With r2SCAN + a Boltzmann size-effect model, we obtain for B2 ruthenium monosilicide ((110) single crystal, in-plane transport perpendicular to [001], fully diffuse surface scattering (p = 0)) (remark: not checked against measurements; its bulk resistivity comes from a calculation that missed its lab check) a 295 K resistivity of a square nanowire, 5 nm × 5 nm cross-section of 41.1 μΩ·cm, a 295 K resistivity of a square nanowire, 10 nm × 10 nm cross-section of 22.9 μΩ·cm and a 295 K resistivity of a square nanowire, 20 nm × 20 nm cross-section of 13.6 μΩ·cm.

With r2SCAN + a Boltzmann size-effect model, we obtain for YAu2 intermetallic [No. 139] ((110) single crystal, in-plane transport perpendicular to [1-11], fully diffuse surface scattering (p = 0)) (remark: not checked against measurements; its bulk resistivity comes from a calculation that missed its lab check) a 295 K resistivity of a square nanowire, 5 nm × 5 nm cross-section of 48.3 μΩ·cm, a 295 K resistivity of a square nanowire, 10 nm × 10 nm cross-section of 29.4 μΩ·cm and a 295 K resistivity of a square nanowire, 20 nm × 20 nm cross-section of 19.9 μΩ·cm.

With PBEsol + a Boltzmann size-effect model, we obtain for MoPt2 [Immm] ((101) top surface, current along [010], single crystal with fully diffuse surfaces) (remark: not checked against measurements; its bulk resistivity comes from a calculation that missed its lab check; the lattice has imaginary phonons at 295 K in one or more functionals) a 295 K resistivity of a square nanowire, 5 nm × 5 nm cross-section of 42.1 μΩ·cm, a 295 K resistivity of a square nanowire, 10 nm × 10 nm cross-section of 29.5 μΩ·cm and a 295 K resistivity of a square nanowire, 20 nm × 20 nm cross-section of 23.2 μΩ·cm.

Calculations on Al2CuMg [Cmcm] ((011) top surface, current along [100], single crystal with fully diffuse surfaces) with r2SCAN + a Boltzmann size-effect model (remark: not checked against measurements; its bulk resistivity comes from a calculation that missed its lab check) yield a 295 K resistivity of a square nanowire, 5 nm × 5 nm cross-section of 28.1 μΩ·cm, a 295 K resistivity of a square nanowire, 10 nm × 10 nm cross-section of 16.9 μΩ·cm and a 295 K resistivity of a square nanowire, 20 nm × 20 nm cross-section of 11.1 μΩ·cm.

Calculations on L12 Al3Lu [Pm-3m] (averaged over orientations, single crystal with fully diffuse surfaces) with r2SCAN + a Boltzmann size-effect model (remark: not checked against measurements; its bulk resistivity comes from a calculation that missed its lab check) yield a 295 K resistivity of a square nanowire, 5 nm × 5 nm cross-section of 32.4 μΩ·cm, a 295 K resistivity of a square nanowire, 10 nm × 10 nm cross-section of 19.7 μΩ·cm, a 295 K resistivity of a square nanowire, 20 nm × 20 nm cross-section of 13.1 μΩ·cm and a 295 K resistivity of a square nanowire, 50 nm × 50 nm cross-section of 9.16 μΩ·cm.

With RPBE + a Boltzmann size-effect model, we obtain for TiRh3 [Pm-3m] (averaged over orientations, single crystal with fully diffuse surfaces) (remark: not checked against measurements; its bulk resistivity comes from a calculation that missed its lab check) a 295 K resistivity of a square nanowire, 5 nm × 5 nm cross-section of 28.5 μΩ·cm, a 295 K resistivity of a square nanowire, 10 nm × 10 nm cross-section of 21.1 μΩ·cm, a 295 K resistivity of a square nanowire, 20 nm × 20 nm cross-section of 17.3 μΩ·cm and a 295 K resistivity of a square nanowire, 50 nm × 50 nm cross-section of 15.1 μΩ·cm.

Calculations on hexagonal close-packed elemental ruthenium ((10-11) single crystal, in-plane transport perpendicular to [-12-10], fully diffuse surface scattering (p = 0)) with r2SCAN + a Boltzmann size-effect model (remark: not checked against measurements) yield a 295 K resistivity of a square nanowire, 5 nm × 5 nm cross-section of 14.1 μΩ·cm, a 295 K resistivity of a square nanowire, 10 nm × 10 nm cross-section of 9.95 μΩ·cm and a 295 K resistivity of a square nanowire, 20 nm × 20 nm cross-section of 7.85 μΩ·cm.

Calculations on filled Re3B-type V3PN ((011) single crystal, in-plane transport perpendicular to [100], fully diffuse surface scattering (p = 0)) with r2SCAN + a Boltzmann size-effect model (remark: not checked against measurements; its bulk resistivity comes from a calculation that missed its lab check; the mean free path is too short for Boltzmann transport to be reliable) yield a 295 K resistivity of a square nanowire, 5 nm × 5 nm cross-section of 111 μΩ·cm, a 295 K resistivity of a square nanowire, 10 nm × 10 nm cross-section of 93.8 μΩ·cm and a 295 K resistivity of a square nanowire, 20 nm × 20 nm cross-section of 85.8 μΩ·cm.

Calculations on D03 AlCu3 (monocrystalline with (111) top facet, current flow along [10-1], zero surface specularity) with r2SCAN + a Boltzmann size-effect model (remark: not checked against measurements; its bulk resistivity comes from a calculation that missed its lab check; the phonons aren't converged; the lattice has imaginary phonons at 295 K in one or more functionals) yield a 295 K resistivity of a square nanowire, 5 nm × 5 nm cross-section of 20.4 μΩ·cm, a 295 K resistivity of a square nanowire, 10 nm × 10 nm cross-section of 12.2 μΩ·cm and a 295 K resistivity of a square nanowire, 20 nm × 20 nm cross-section of 8.02 μΩ·cm.

Calculations on rock-salt titanium(III) nitride [No. 225] ((001) single crystal, in-plane transport perpendicular to [110], fully diffuse surface scattering (p = 0)) with r2SCAN + a Boltzmann size-effect model (remark: not checked against measurements; its bulk resistivity comes from a calculation that missed its lab check) yield a 295 K resistivity of a square nanowire, 5 nm × 5 nm cross-section of 28.3 μΩ·cm, a 295 K resistivity of a square nanowire, 10 nm × 10 nm cross-section of 21.9 μΩ·cm and a 295 K resistivity of a square nanowire, 20 nm × 20 nm cross-section of 19.0 μΩ·cm.

With RPBE + a Boltzmann size-effect model, we obtain for AlB2-type scandium diboride [No. 191] (Fuchs–Sondheimer p = 0, no grain-boundary scattering, averaged over orientations) (remark: not checked against measurements; its bulk resistivity comes from a calculation that missed its lab check) a 295 K resistivity of a square nanowire, 5 nm × 5 nm cross-section of 28.5 μΩ·cm, a 295 K resistivity of a square nanowire, 10 nm × 10 nm cross-section of 18.4 μΩ·cm, a 295 K resistivity of a square nanowire, 20 nm × 20 nm cross-section of 13.3 μΩ·cm and a 295 K resistivity of a square nanowire, 50 nm × 50 nm cross-section of 10.2 μΩ·cm.

Calculations on LaPd intermetallic [No. 63] (monocrystalline with (100) top facet, current flow along [001], zero surface specularity) with r2SCAN + a Boltzmann size-effect model (remark: not checked against measurements; its bulk resistivity comes from a calculation that missed its lab check) yield a 295 K resistivity of a square nanowire, 5 nm × 5 nm cross-section of 32.2 μΩ·cm, a 295 K resistivity of a square nanowire, 10 nm × 10 nm cross-section of 24.4 μΩ·cm and a 295 K resistivity of a square nanowire, 20 nm × 20 nm cross-section of 20.7 μΩ·cm.